* Ni at the Σ3 [11̄0] symmetric tilt grain boundary with (111) boundary plane in bcc Mo, on Mo sites, solute coverage 2.91 atoms/nm²: r2SCAN shortest Ni–Mo interatomic distance 2.37 angstrom, net atomic charge of the Ni solute from Bader analysis -0.77 e, Δδ_n (normal expansion, relative to clean GB) -0.21 angstrom